[r2SCAN+rVV10] phosphorus-doped tetragonal Hf₀.₅Zr₀.₅O₂ (P42/nmc), 12.5% of cation sites occupied by P, with compensating vacancies on 3.12% of cation sites, fully relaxed, single Zr₁₄Hf₁₃P₄O₆₄ SQS (remark: this method missed its lab check; the tetragonal cell is distorted, and is tetragonal only on average): energy relative to the m-phase = -69.1 meV per formula unit
[hybrid DFT (HSE06)] O vacancy in a stack of monoclinic HfO₂(010) sandwiched between W(110) electrodes, interface #2, 7.0 Å from the electrode's outermost atomic layer, in the monoclinic phase of HfO₂, CN = 3 (Hf), 9.4×10¹³/cm² (remark: one site in one model; includes a wider rearrangement of the stack; not checked against measurements): E^f at EF of the metal electrode, vs. O₂ molecules = 6.53 eV, gettering energy of this site's O into interior interstitial sites of the electrode (negative = favorable) = 7.19 eV, energy change on moving this site's O atom to the closer interface (negative if energetically favorable) = 2.44 eV
[B3LYP-D4/C-PCM] first intermediate of Ta–O bond scission in TaO(OH)₂-OTaO(OH)₂ (Ta₂O₅ cluster model) by aqueous HF₂⁻, 3 further explicit waters, etchant at 1 mol/L, a path on which the metal first binds the new group; at this point: with the bond whole and a new group other than water on the metal: Ta–O_LG distance (LG: leaving group) = 1.874 Å, new Ta–F bond length = 1.992 Å, bond angle between the newly attached and departing groups = 168 deg
[DFT (r2SCAN)] Cl-decorated O vacancy near the interface of amorphous SiO₂ on amorphous InGaZnO₄ (interface model 2), 5.7 Å into the a-SiO₂ from interface 1 (remark: one site in one model; not checked against measurements): reaction energy of passivation with Cl₂ as the atomic reservoir, EF at midgap of amorphous InGaZnO₄ (negative if exothermic) = -1.83 eV, ΔE of the reaction defect + HCl → passivated defect + 1/2 H₂ at EF = midgap of amorphous InGaZnO₄ (ΔE < 0 exothermic) = -0.87 eV